transition-state theory on HSE06-D3(BJ)//r²SCAN+rVV10 run on amorphous Si3N4 with 4.3 NH2 and 4.3 NH per nm², carrying the product of Ru(dmbd)(CO)3 → Ru(dmbd)(CO)2* + CO, reaction Ru(dmbd)(CO)2* + H2 → Ru(dmbd)(CO)(H2)* + CO (with the co-reactant's H-H bond parted), 1.16 nm² surface unit cell, gas-phase pressure of 10 Pa (remark: not checked against measurements; its edge-sharing tetrahedra may be unusually reactive; one patch of a glass that a learned potential made; the ligand could probably leave far faster unaided; the slab has a lower form; with estimated vibrations) finished: log10 of the net rate per site in s⁻¹, ignoring competing reactions (150 °C) = -22.0, log10 of the net rate per site in s⁻¹, ignoring competing reactions (250 °C) = -17.3, log10 of the net rate per site in s⁻¹, ignoring competing reactions (350 °C) = -14.1, log10 of the net rate per site in s⁻¹, ignoring competing reactions (450 °C) = -11.8
ωB97M-V/SMD//B3LYP-D4 run on Si-N bond breaking by H3PO4(aq) in SiCN modeled as a Si(CH2SiH3)(OH)2-NHSiH3 cluster, associative pathway, 3 additional explicit waters, etchant concentration 1 mol/L (remark: this method missed its lab check; the change with temperature is unreliable; ωB97M-V's Si-N barriers are far below those from measured etch rates) finished: Gibbs energy barrier at 80 °C (largest rise from the reactants or any minimum reached first) = 51.8 kJ/mol, log10 of the Eyring rate per bond in s⁻¹ (80 °C, 1 mol/L of etchant) = 5.2, Gibbs energy barrier at 160 °C (largest rise from the reactants or any minimum reached first) = 70.0 kJ/mol, log10 of the Eyring rate per bond in s⁻¹ (160 °C, 1 mol/L of etchant) = 4.5
PBEsol run on Ti (P6_3/mmc), copper on the titanium site at the prism-plane a-type edge dislocation, b = 1/3⟨11-20⟩, line direction [0001], slip plane (1-100), one defect per 9.2 Å of dislocation line finished: distance from Cu to its nearest atom (at the core) = 2.51 Å, Löwdin charge of Cu (at the core) = 0.50 e, distance of its best site from the core's centre = 1.3 Å, excess Voronoi volume of its best site in the clean core = -4.4 %
r²SCAN+rVV10 run on glassy Al2SiO5, reaction Al-O + H2O → Al-OH + H-O of one molecule with one Al-O bond, breaking one 1.7 Å bond picked so that both TS and product lie low in energy, where the target Al has 4 bonds to O and the outgoing O has 2 to Al meeting at 126° (remark: a learned potential made the glass) finished: calculated gap of the cell at Γ (before the molecule comes) = 4.51 eV, calculated gap of the cell at Γ (with the molecule beside it, before it reacts) = 4.67 eV
ωB97M-V//ωB97X-D3(BJ) run on the gas-phase dissociation RhCp(CO)(CNMe)⁺ → RhCp(CO)⁺ + CNMe, CNMe: methyl isocyanide (remark: not checked against measurements) finished: dissociation energy at 0 K = 2.51 eV
ωB97X-D3(BJ) run on the gas-phase protolysis Ru(EtCp)2 + HCOOH → Ru(EtCp)(HCOO) + EtCpH, EtCpH: 1-ethylcyclopentadiene finished: activation entropy at 298 K and 1 bar (from separated reactants, singlet path) = -163.9 J/(mol K), zero-point contribution to the activation enthalpy (from separated reactants, singlet path) = -3.7 kJ/mol
PBEsol with a finer k-mesh on r²SCAN+rVV10 geometries run on (0001)-oriented wurtzite Al0.75Sc0.25N between shorted (110)-oriented molybdenum electrodes, 8-cation-plane alloy film, zigzag-chain minority-cation order, Mo (bcc) strained to match, abrupt contacts, single-domain state (remark: the same calculation in r2SCAN+rVV10 missed its lab check; the electrode is strained by up to 6.3%; includes any change in the interface's bonding) finished: change in the electron barrier on polarization switching (pointing away from the electrode minus toward it) = -0.72 eV
DD-r²SCAN run on zinc blende BN, C_{N}-V_{N} pair, most stable geometry for each charge state (remark: not checked against measurements) finished: transition level above valence band (+1/0) = 1.81 eV, pressure coefficient of the transition level's height above the valence band (+1/0) = -17 meV/GPa, pressure coefficient of the transition level's depth below the conduction band (+1/0) = 21 meV/GPa
PBEsol run on interstitial H at the metastable form of the coincidence interface of Si-terminated NiSi2(111) with N-terminated TiN(111), solute coverage 1 atom per 0.88 nm², 7:12 coincidence cell, 10.9° rotation, TiN strained -2.8% and -2.8% (remark: not checked against measurements; an idealized interface, with no sites tried inside the TiN; the clean interface may be only metastable) finished: segregation energy from an interstitial site in bulk NiSi2 (negative if bound) (most stable site) = -1.58 eV
r2SCAN run on zinc blende BP, Al_{B} center, zero net charge finished: distance from Al to P (the 4 nearest P) = 2.21 Å, stretching force constant between Al and P (the 4 nearest P) = 14.1 eV/Å²
transition-state theory on rev-vdW-DF2//r²SCAN+rVV10 run on clean Ru(0001), tetrakis(dimethylamido)hafnium adsorbed on a full inhibitor layer of methanesulfonic acid (bound by MeSO3H → CH3SO3* + ½ H2; 5.7 per nm²), less one molecule per cell,, 1.57 nm² surface unit cell, gas-phase pressure of 10 Pa (remark: not checked against measurements; the inhibitors move aside, over an unknown barrier; with estimated vibrations) finished: log10 of the equilibrium fractional coverage by the intact molecule, ignoring reactions (250 °C) = -7.7
PBEsol run on wz-Al0.67Sc0.33N with a cation-site Lu concentration of 4.17%, 0 GPa, Al30Sc16Lu2N48 quasirandom supercell, single configuration, one polar domain (remark: the same calculation in r2SCAN+rVV10 missed its lab check) finished: piezoelectric constant d33 = 36.9 pm/V, piezoelectric constant d31 = -13.0 pm/V, piezoelectric constant d15 = -2.4 pm/V, piezoelectric constant d33,f of a clamped film (along c) = 16.60 pm/V